complex of NbH(CH3)2Cl2 with BH2CH3 formed when Nb(CH3)3Cl2 and BH3 exchange ligands in the gas phase, singlet by ωB97X-D3(BJ) -> B-C distance (bond that the reaction forms) 1.57 Å, B-C Mayer bond order (bond that the reaction forms) 1.23